Zn3BeTe4 (No. 215); GGA-PBEsol; highest Γ-point phonon frequency of the simulation cell 426.5 cm-1; enthalpy of mixing ΔH_mix from the F-43m end members ZnTe and BeTe 11.89 meV per atom